DFT results

CClBr2⁺ + F + 2e⁻ channel in electron ionization of gaseous CFClBr2; CCSD(T)//ωB97X-D3(BJ); thermodynamic threshold (T = 0 K): 12.33 eV
amorphous In-Zn oxide (In:Zn = 1:1), In atom (bonded to 5 O; 2.12 Å from the defect) at an O vacancy (charge 0; the missing O was bonded to 4 In; nearest metals In at 1.9 Å, In at 2.1 Å, In at 2.2 Å, In at 2.4 Å and Zn at 3.5 Å); r²SCAN (remark: such values missed their lab check, which had only other elements; a learned potential made the glass; it may ionize in a larger cell); ¹¹⁵In quadrupolar coupling constant C_Q: -260 MHz; ηQ: 0.15
Y/Sc co-doped HfO2 (3.12/3.12 cat.%, antipolar o-phase, Pbca) with 1.56% of its O sites vacant for charge balance, fully relaxed, single Hf30YScO63 SQS; GGA-PBEsol (remark: not checked against measurements); relative energy (polar Pca2_1 phase = 0): -12.4 meV per formula unit
pristine rhodium (111) substrate, N atom (bonded to N, and to Rh of the surface) of intact adsorbed N2, surface coverage 1.01 nm⁻²; PBEsol ΔSCF on r²SCAN+rVV10 geometries (remark: not checked against measurements); shift in the nitrogen 1s binding energy with respect to nitrogen bonded to nitrogen in gaseous N2, once the adsorbate-free surface's work function is added: -4.13 eV